DFT results

## IrSbAs, (001) film, about 9 Å thick (on the ordered crystal's own axes), with P for the outermost As
HSE06 results
remark: doubtful: this k-mesh is coarse for a metal
electron work function: 4.73 eV

## (10-10) CuHf6Te2 surface (P-62m), 6.5 Å film
r²SCAN+D3(BJ)-ATM results
electron work function: 3.70 eV

## Mg3Sc4Al (P4/mmm), (110) surface, 7.4 Å film
r²SCAN results
electron work function: 3.91 eV

## (10-10) AlCu2Ba surface (R-3m), 6.2 Å film
r²SCAN results
electron work function: 2.95 eV

## (10-10) AlAgY surface (P-62m), 6.2 Å film
r²SCAN results
electron work function: 3.01 eV

## (11-20) GaInAg2Y4 surface (R-3m), 5.1 Å film
PBEsol results
electron work function: 3.52 eV

## (0 0 1) In2Ni2Sr surface (C2/m), 9.6 Å film
HISS results
electron work function: 3.99 eV

## TiAsS4 (P2/m), sheet, 2 layers
r²SCAN+D3(BJ) results
electron work function: 6.17 eV

## (1 1 0) Zn5Hf4Mg surface (P4/mmm), 4.6 Å film
PBEsol results
electron work function: 4.04 eV

## W4NbS10 (Cm), sheet, 2 layers
rev-vdW-DF2 results
electron work function: 5.89 eV

## (1 1 0) CuIrHfSc surface (F-43m), 6.8 Å film
r²SCAN+D3(BJ) results
electron work function: 3.86 eV

## Ru3GaAl2 (Cmmm), (010) surface, 6.3 Å film
LDA results
electron work function: 5.04 eV

## (10-10) PbPdLa surface (P-62m), 20.1 Å film
PBEsol results
electron work function: 2.96 eV

## (1 1 0) NiRuSc2 surface (Fm-3m), 4.4 Å film
HSE06 results
electron work function: 3.68 eV

## (1 1 0) Zn4AgSr5 surface (P4/mmm), 5.4 Å film
PBEsol results
electron work function: 2.58 eV

## (1 0 1) Sc2As surface (P4/nmm), 13.9 Å film
r²SCAN results
electron work function: 3.06 eV

## (1 0 0) BiCuCa surface (P4/nmm), 11.3 Å film
vdW-DF-cx results
electron work function: 3.32 eV

## Mo2CoB2 (Immm), (100) surface, 6.3 Å film
LDA results
electron work function: 4.51 eV

## (1 0 0) MnCrSb2O8 surface (Cmmm), 9.6 Å film
PBEsol results
remark: not the ground state; doubtful: this method may have relaxed the cell to another structure than the given one
electron work function: 5.58 eV

## (1 1 0) PdPt4Fe5 surface (P4/mmm), 5.7 Å film
HSE06 results
electron work function: 4.73 eV

## Ti3Nb3GeSi2 (P-62m), (10-10) surface, 17.7 Å film
HSE06 results
electron work function: 4.15 eV

## AuAg4In, (100) film, about 13 Å thick (on the ordered crystal's own axes), with Cu for the outermost Ag
PBEsol results
electron work function: 4.63 eV

## (0 0 1) MgSrGe3 surface (Cmcm), 8.1 Å film
r²SCAN+rVV10 results
electron work function: 4.02 eV

## GaIrYLa, (010) film, about 10 Å thick (on the ordered crystal's own axes), with Al for the outermost Ga
HISS+SOC results
electron work function: 2.91 eV